Computed values

We ran ωB97M-V/SMD//B3LYP-D4 on the Si–Ge bond-breaking step in the wet etching of SiGe (modeled by the Si(GeH3)(OH)2-GeH3 cluster) by aqueous HF with HCl (3 further explicit waters, etchant at 1 mol/L, its parts already together, associative path) (remark: this method missed its lab check) and found that its Gibbs free energy of the first transition state (Si-F bond formation and H transfer) relative to the separated reactants at 25 °C is 47.0 kJ mol⁻¹, its ΔG(INT1, adduct) at 25 °C relative to separated reactants is 15.6 kJ mol⁻¹, its free energy of intermediate 2 (an adduct) with respect to the isolated reactants at 25 °C is 56.8 kJ mol⁻¹, its Gibbs energy ΔG of the Si–Ge bond-breaking transition state TS3 at 25 °C referenced to infinitely separated reactants is 69.7 kJ mol⁻¹ and its free energy of the third intermediate, with the bond cleaved and a new group attached to the centre, with respect to the isolated reactants at 25 °C is 56.4 kJ mol⁻¹.
When the aqueous cleavage of the Ge-O bond of Ge(OH)F2-OGe(OH)3 (a cluster model of GeO2) by HF2⁻ (3 further explicit waters, etchant at 1 mol/L, associative path) is calculated with PBE0-D3(BJ)/SMD//B3LYP-D4 (remark: this method missed its lab check; no saddle was found, so a constrained structure stands in for it), the activation free energy from the separated reactants to the first transition state (Ge–O bond formation) at 25 °C is 6.1 kJ mol⁻¹.
We ran r2SCAN-D4/SMD//B3LYP-D4 on the Si-Si bond oxidation of Si(OH)3-Si(OH)3 (silicon cluster model) by H2O2 in aqueous solution (3 further explicit waters, etchant at 1 mol/L, multistep oxidation) (remark: this method missed its lab check; in ωB97M-V/SMD it lies below a neighboring minimum, so is no barrier from that side) and found that its Gibbs free energy of the first transition state (Si-O bond formation and H transfer) relative to the separated reactants at 25 °C is 54.7 kJ mol⁻¹.
When aqueous-phase rupture of the Si–O linkage by H3PO4 in gallium silicate modeled as the cluster Si(OH)3-OGa(OH)2(H2O) (3 further explicit waters, etchant at 1 mol/L, associative path) is calculated with PBE0-D3(BJ)/SMD//B3LYP-D4 (remark: this method missed its lab check; includes the metal's uptake of water; the metal may hold too few waters; forms with a further bridge, which can be much lower, were left out), the activation free energy from the separated reactants to the first transition state (Si–O bond formation) at 25 °C is 48.8 kJ mol⁻¹.